Calculations on YCuW2O8 (P-1) with r²SCAN yield an effective mass of holes at 14° to the b-axis of 2.4 m0, a hole effective mass at 6° from the normal to the bc plane of 3.8 m0 and a m* of holes at 7° from the c-axis of 9.5 m0.

With r²SCAN+rVV10, we obtain for C₁₇H₁₃AgClN₃O₄S (P1̄) a hole effective mass at 14° from the normal to the ab plane of 11 m0 and a hole effective mass at 8° from the a axis of 18 m0.

Calculations on UBr₂Cl (Cmcm) with r²SCAN+rVV10 yield a hole effective mass along the a axis of 0.73 m0 and a hole effective mass along c of 21 m0.

With r²SCAN, we obtain for Ca₃Nd₂PuN₆ (C2/m) a hole effective mass along b of 1.3 m0, a hole effective mass at 6° from the a axis of 1.3 m0 and a hole effective mass at 6° from the normal to the ab plane of 2.6 m0.

With r²SCAN+rVV10, we obtain for Ag₂CdGeTe₄ (I4̄) an ab-plane hole mass of 0.53 m0 and a hole effective mass along c of 0.44 m0.

Calculations on NaCa₂InF₈ (Pmmm) with r²SCAN yield a hole effective mass along b of 0.97 m0.

With r²SCAN+rVV10, we obtain for WMo₃Te₆Se₂ (P3m1) an ab-plane hole mass of 0.55 m0.

With r²SCAN+U, we obtain for YCrTeO₆ (P3̄1c) an ab-plane hole mass of 4.1 m0 and a hole effective mass along c of 5.9 m0.

Calculations on Na₂USnSe₄ (P2/m) with r²SCAN+rVV10 yield a hole effective mass along b of 0.63 m0 and a hole effective mass at 6° from the normal to the ab plane of 30 m0.

With r²SCAN, we obtain for Zn₄In₂O₇ (P6₃/mmc) an ab-plane hole mass of 2.5 m0.

With r²SCAN+rVV10, we obtain for Cs₆Au₂HCl₃ (C2/m) a hole effective mass at 19° from the a axis of 25 m0 and a hole effective mass along b of 47 m0.

Calculations on Li₃CoH₆ (C2/m) with r²SCAN yield a hole effective mass at 11° from the normal to the ab plane of 21 m0, a hole effective mass along b of 32 m0 and a hole effective mass at 11° from the a axis of 32 m0.